## amorphous SiO2 (OH/Si = 1/6, modeled as Si36O75H6), reaction Si-OH + HBr → Si-Br + H2O of one molecule with one Si-OH bond, one representative site: d(Si–O) = 1.61 Å, ∠Si–O–H = 120°, attacked Si neighbors 4 O, leaving O neighbors 1 H + 1 Si
r2SCAN on r2SCAN+rVV10 geometries results
remark: not checked against measurements; the glass is a bond-switching model
energy of the pre-reaction complex relative to the gas-phase molecule and the bare glass: 1.14 eV

## amorphous GeSe network, reaction Ge-Se + NH3 → Ge-NH2 + H-Se of one molecule with one Ge-Se bond, for one 2.51 Å Ge–Se bond selected for low product energy, attacked Ge coordinated by 3 Se, leaving Se by 2 Ge, Ge–Se–Ge angle 101°
r2SCAN on r2SCAN+rVV10 geometries results
remark: not checked against measurements; a learned potential made the glass
energy of the pre-reaction complex relative to the gas-phase molecule and the bare glass: 0.39 eV

## amorphous As2Se3 network, reaction As-Se + HF → As-F + H-Se of one molecule with one As-Se bond, breaking one 2.41 Å bond, chosen for its low saddle-point energy, between an attacked As with 3 Se ligands and a leaving Se linking 2 As at an angle of 89°
rev-vdW-DF2 on r2SCAN+rVV10 geometries results
remark: not checked against measurements; a learned potential made the glass
energy of the pre-reaction complex relative to the gas-phase molecule and the bare glass: -0.43 eV

## non-crystalline sp² BN, reaction B-N + H2S → B-SH + H-N of one molecule with one B-N bond, breaking one 1.41 Å bond, chosen for its low saddle-point energy, between an attacked B with 3 N ligands and a leaving N linking 3 B at 112° and 123° to the bond
r2SCAN+rVV10 results
remark: not checked against measurements; the glass is a bond-switching model
energy of the pre-reaction complex relative to the gas-phase molecule and the bare glass: -0.51 eV

## SiOCN (amorphous, 11 at% H, model formula Si40O40N18C10H14), reaction Si-O + HCl → Si-Cl + H-O of one molecule with one Si-O bond, single site chosen for a low-energy transition state: bond length 1.62 Å, Si under attack with 3 O and 1 N neighbors, departing O with 2 Si neighbors and a bond angle of 111°
r2SCAN on r2SCAN+rVV10 geometries results
remark: not checked against measurements; the glass is a bond-switching model
energy of the pre-reaction complex relative to the gas-phase molecule and the bare glass: -0.13 eV

## amorphous GeSe2 network, reaction Se-Se + HBr → Se-Br + H-Se of one molecule with one Se-Se bond, representative 2.35 Å Se–Se bond, attacked Se with 1 Se + 1 Ge neighbours, leaving Se with 1 Se + 1 Ge at 91° to the bond
PBE0-D3(BJ) on r2SCAN+rVV10 geometries results
remark: not checked against measurements; a learned potential made the glass; includes a lasting rearrangement of the glass
energy of the pre-reaction complex relative to the gas-phase molecule and the bare glass: -0.37 eV

## amorphous TeO2 network, reaction Te-O + NH3 → Te-NH2 + H-O of one molecule with one Te-O bond, attack on Te bonded to 4 O, cleaving one typical 1.99 Å bond to O that bridges 2 Te at 123°
rev-vdW-DF2 on r2SCAN+rVV10 geometries results
remark: not checked against measurements; a learned potential made the glass; other bonds change too
energy of the pre-reaction complex relative to the gas-phase molecule and the bare glass: 0.28 eV

## hydrogenated amorphous silicon carbide (a-SiC:H, 42 at.% H, Si40C44H60 cell), reaction Si-CH3 + HBr → Si-Br + CH4 of one molecule with one Si-CH3 bond, at one 1.89 Å bond picked as typical, with the attacked Si bonded to 3 C and 1 Si, and the leaving C to 3 H and 1 Si at angles of 107°, 107° and 119° to the bond
PBE0-D3(BJ) on r2SCAN+rVV10 geometries results
remark: not checked against measurements; the glass is a bond-switching model
energy of the pre-reaction complex relative to the gas-phase molecule and the bare glass: -0.61 eV

## amorphous SrTiO3 network, reaction Ti-O + NH3 → Ti-NH2 + H-O of one molecule with one Ti-O bond, at one 1.77 Å bond of the attacked TiO5 unit, selected for low transition-state energy, the leaving O bound to 1 Ti and 3 Sr at 91°, 100° and 147° from the bond
rev-vdW-DF2 on r2SCAN+rVV10 geometries results
remark: not checked against measurements; a learned potential made the glass; other bonds change too; the search is unsure in glasses with a metal
energy of the pre-reaction complex relative to the gas-phase molecule and the bare glass: 0.34 eV

## amorphous Zn2SiO4 network, reaction Si-O + H2 → Si-H + H-O of one molecule with one Si-O bond, attack on Si in one SiO4 unit, breaking a representative 1.68 Å bond to O with 1 Si and 3 Zn neighbors at 87°, 108° and 108° to that bond
PBE0-D3(BJ) on r2SCAN+rVV10 geometries results
remark: not checked against measurements; a learned potential made the glass; the search is unsure in glasses with a metal
energy of the pre-reaction complex relative to the gas-phase molecule and the bare glass: 0.03 eV

## SiBCN (amorphous, 8 at% H, model formula Si28B24N54C8H10), reaction Si-N + CH3OH → Si-OCH3 + H-N of one molecule with one Si-N bond, single typical site: bond length 1.75 Å, Si under attack with 4 N neighbors, departing N with 3 Si neighbors and angles to the bond of 99° and 125°
r2SCAN+rVV10 results
remark: not checked against measurements; the glass is a bond-switching model; this glass's gap and easiest reactions may be those of defects
energy of the pre-reaction complex relative to the gas-phase molecule and the bare glass: -0.96 eV

## amorphous SiO2 structure of typical density obtained via bond-switching moves, reaction Si-O + H2 → Si-H + H-O of one molecule with one Si-O bond, breaking one 1.64 Å bond, chosen for its low saddle-point energy, between an attacked Si with 4 O ligands and a leaving O linking 2 Si at an angle of 129°
rev-vdW-DF2 on r2SCAN+rVV10 geometries results
remark: not checked against measurements; the glass is a bond-switching model
energy of the pre-reaction complex relative to the gas-phase molecule and the bare glass: -0.09 eV